First-principles data

r²SCAN predicts that holmium iridium oxide (Ho₆IrO₁₂) [R-3] has a density of 9.07 g/cm³ and an energy above competing phases of -27 meV/atom.

Boltzmann equation in PET-MAD, on a structure that the potential relaxed and DFT didn't predicts that MgGeTeO₆ [P4₂nm] (temperature: 300) has a share of the lattice thermal conductivity that is tunnelling between modes at 300 K by the Boltzmann equation in a learned potential of 1.32 %, a share of the heat-carrying phonons' scattering that is by four-phonon collisions at 300 K by the Boltzmann equation in a learned potential of 2.6 %, a free path beyond which half of the heat is carried at 300 K by the Boltzmann equation in a learned potential of 89.9 nm, a lattice thermal conductivity along a at 300 K by the Boltzmann equation in a learned potential of 22.23 W/(m K), a lattice thermal conductivity along b at 300 K by the Boltzmann equation in a learned potential of 22.23 W/(m K) and a lattice thermal conductivity along c at 300 K by the Boltzmann equation in a learned potential of 27.66 W/(m K).

r²SCAN predicts that thallium bismuth zirconium selenide (TlBiZr₂Se₆) [R-3] has a bulk modulus of 24 GPa.

r²SCAN gives the (112) surface of CaPb5 [P4/mmm] a surface energy of 0.42 J/m².

HSE gives Ba₃Ti₃O₆(BO₃)₂ [P-62m] a theoretical least direct gap of 4.19 eV and a theoretical band gap with spin-orbit coupling of 3.75 eV.

r²SCAN predicts that the (010) surface of Lu2Si2O7 [P21/c] has an ionization potential of 6.99 eV.

HSE06 with spin-orbit coupling gives SrPb₂BiAuS₅ [Cm] a band gap with spin-orbit coupling in HSE06 of 1.05 eV, a spin splitting at the valence edge in HSE06 of 68 meV, a spin splitting at the conduction edge in HSE06 of 120 meV, a linear coefficient of the conduction edge's spin splitting in HSE06 of 1.50 eV Å, a share of Rashba's pattern in the conduction edge's spins in HSE06 of 75 % and a share of the conduction edge's spins on one axis in HSE06 of 91 %.

r²SCAN gives CeBiNTe₂ [P4/nmm] a shear modulus of 15 GPa and a Young's modulus of 41 GPa.

TASK predicts that 4H-GaP [P63mc] has a theoretical band gap of 2.32 eV. Experiment gives GaP (zincblende, F-43m) a band gap of 2.27 eV (300 K).

HSE gives wurtzite ZnO [P63mc] an energy of formation of -1.54 eV per atom. Experimentally, it has a formation enthalpy of -348.28 kJ/mol (zincite, 298 K).

HSE gives aluminum arsenate [Cmmm] (temperature: 300) a lattice thermal conductivity in its best direction at 300 K by the Boltzmann equation in HSE06 of 70.36 W/(m K), a mean lattice thermal conductivity with one isotope of each element at 300 K by the Boltzmann equation in HSE06 of 51.18 W/(m K), a share of the heat-carrying phonons' scattering that is by four-phonon collisions at 300 K by the Boltzmann equation in HSE06 of 4.2 %, a free path beyond which half of the heat is carried at 300 K by the Boltzmann equation in HSE06 of 76.5 nm, a lattice thermal conductivity along a at 300 K by the Boltzmann equation in HSE06 of 55.73 W/(m K) and a lattice thermal conductivity along b at 300 K by the Boltzmann equation in HSE06 of 27.15 W/(m K).

r²SCAN predicts that V2Mo2Fe2Si5 [Ibam] has a density of 6.51 g/cm³, an energy above competing phases of 42 meV/atom, a cohesive energy of 5.25 eV/atom and a states at Fermi level of 0.63 per eV per atom.

HSE predicts that magnesium palladium oxide (MgPdO₃) [P2₁/c] has a birefringence at 193 nm on HSE06's bands of 0.168 and a refractive index at 193 nm on HSE06's bands of 1.12.

r2SCAN+D4 predicts that Ta2O3(SeO3)2 [C2/m] (remark: without LO-TO splitting) has a top optical phonon of 977 cm⁻¹.

r²SCAN gives the (110) surface of CuF2 [P42/mnm] an ionization potential of 7.28 eV.

a calculation of effective masses (r2SCAN on HSE06's structure, without spin-orbit coupling) predicts that Li2CdGa2O5 [C222] has a distance from the electrons' edge to the other spin's of 0.00 eV, an electrons' distance to the next band at their edge of 2.63 eV, a holes' least distance to the next band, among the states near their edge of 0.01 eV, a hole mass in the lightest direction of 3.43 mₑ, a hole mass in the heaviest direction of 15.92 mₑ and a distance from the holes' edge to the other spin's of 0.00 eV.

r2SCAN, for the best-conducting or the mean polarisation gives sodium beryllium boride (NaBeB₄) [Cmcm] (remark: above a zero of ε1 at 2.76 eV that is too damped to count) an energy of the lowest plasmon for the best-conducting or the mean polarisation of 5.38 eV.

r²SCAN predicts that beryllium cobalt sulfide (Be₃CoS₄) [P3m1] has a volume of 15.2 Å³ per atom.

r²SCAN gives technetium oxide (Tc₃O₈) [Cmmm] a shear modulus of 98 GPa and a Young's modulus of 257 GPa.

r²SCAN gives the (1 1 0) face of intermetallic MgPd₂Ag [I4/mmm] a work function of 4.20 eV.

HSE06 with independent particles gives BaCrTeO₆ [C2] a Abbe number on HSE06's bands of 17.5, an electronic permittivity by independent particles on HSE06's bands of 3.68 and an absorption coefficient at 193 nm on HSE06's bands of 52.86 per μm.

r²SCAN gives cesium magnesium zinc telluride (Cs₄MgZn₅Te₈) [C2] a density of 4.93 g/cm³, an energy above competing phases of 0 meV/atom and a cohesive energy of 2.59 eV/atom.

Boltzmann equation in r2SCAN gives RaSiO₃ [P6₃/mmc] (temperature: 300) a mean lattice thermal conductivity at 300 K by the Boltzmann equation in r2SCAN of 18.29 W/(m K), a lattice thermal conductivity in r2SCAN at 300 K in the worst direction of 4.26 W/(m K), a ratio of the lattice thermal conductivity in r2SCAN at 300 K in the best direction to that in the worst of 10.9, a mean width of the phonons, as a share of their frequency, in r2SCAN at 300 K of 1.8 % and a share of the lattice thermal conductivity that is tunnelling between modes at 300 K by the Boltzmann equation in r2SCAN of 1.69 %.

r2SCAN, of the electrons alone, at long wavelengths predicts that Li₃La₅Ti₆Nb₂O₂₆ [P2] has a birefringence of 0.117 and a refractive index of 2.240.